Cu [Fm-3m], unsupported (111) film with a thickness of 1.24 nm, made, 6 atomic layers, with 9 Cl atoms/nm² adsorbed in an ordered layer on the top face, 300 K, current along [10-1], by projection on atomic spheres by r2SCAN meta-GGA (remark: the adsorbed atoms are so close that they probably repel and overlap) → fraction of the ballistic conductance carried by layer 6 from the top 16.3 %
amorphous phase of In-Ga-Zn-O with 1:4:1 cation stoichiometry, Ga atom (with a share of the trapped electrons; neighbours O at 1.86, 1.90 and 1.98 Å; nearest metal Ga at 2.37 Å; 1.72 Å from the defect) at an O vacancy holding one H (charge -1; as H on metal; the missing O was bonded to 3 Ga; nearest metals Ga at 1.7 Å, Ga at 1.7 Å, Ga at 1.7 Å, Ga at 3.5 Å and Ga at 3.7 Å) by r2SCAN meta-GGA (remark: not checked against measurements; a learned potential made the glass; metals trap two of the electrons, and in HSE06 such forms are almost never as stable as charge +1; without the cell's charged background, about 0.2 eV higher per unit of positive charge; with the core hole its sign may differ) → Ga 1s XPS binding energy shift (initial-state approximation) referenced to the mean of all Ga sites in the defect-free film -0.39 eV, initial-state Ga 1s core-level binding energy shift relative to the same atom in the defect-free structure -0.16 eV
α-quartz SiO2 [P3221], C on O's site next to interstitial Li, net spin 1 μB at charge 0 and 0 μB at charge -1 by HISS (remark: this method missed its lab check) → (0/1-) level relative to the valence band maximum 5.15 eV, (0/1-) level's depth below the conduction band minimum 3.83 eV
gaseous GeCl3(NiPr2), name: trichloro(diisopropylamino)germane by binary-encounter-Bethe (BEB) theory on G0W0 levels//ωB97X-D3(BJ) (remark: not checked against measurements) → total cross section for ionization by electron impact at 10 eV 0.138 Å², total cross section for ionization by electron impact at 12 eV 0.563 Å², total cross section for ionization by electron impact at 15 eV 3.88 Å², total cross section for ionization by electron impact at 20 eV 11.5 Å², total cross section for ionization by electron impact at 30 eV 22.4 Å², total cross section for ionization by electron impact at 50 eV 31.0 Å²
gaseous NbCl5(OMe2), name: pentachloro(dimethyl ether)niobium by binary-encounter-Bethe (BEB) theory on G0W0 levels//ωB97X-D3(BJ) (remark: not checked against measurements) → peak electron-impact TICS 29.9 Å², electron energy E_max at peak ionization cross section 71 eV
AlPt [P2_13], unsupported (100) film with a thickness of 1.22 nm, made, 10 atomic layers, both faces Al/Pt-terminated and cut 0.92 Å above the next Al/Pt layer, with 4.2 Cl atoms/nm² adsorbed in an ordered layer on the top face by PBEsol on rescaled r2SCAN geometries (remark: this method missed its lab check on elements' work functions) → (Φ_top + Φ_bottom)/2 5.15 eV
amorphous In-Ga-Zn oxide (In:Ga:Zn = 3:1:1), O atom (bonded to 4 In; 3.43 Å from the defect) at interstitial H (charge -1; as a hydroxyl; nearest metals In at 2.6 Å, Zn at 2.8 Å, In at 2.8 Å, In at 2.9 Å and In at 3.0 Å) by HSE06 on r2SCAN geometries (remark: such values missed their lab check; a learned potential made the glass; it may ionize in a larger cell; metals trap two of the electrons, and in HSE06 such forms are almost never as stable as charge +1; includes a lasting rearrangement of the glass; the sign means little, as η is near 1) → electric quadrupole coupling constant C_Q of the O-17 nucleus 2.04 MHz
reaction Ni(EtCp)2* → Ni(EtCp)* + (EtCp)* on Al/Ni-terminated NiAl(110) precovered with 12.2 Al per nm², 1.64 nm² cell by rev-vdW-DF2 (remark: this method missed its lab check on clean surfaces' barriers; DFT didn't follow the whole path) → intrinsic activation energy of the surface step, from the adsorbed reactant 0.84 eV, TS energy vs. gas-phase reactant -0.76 eV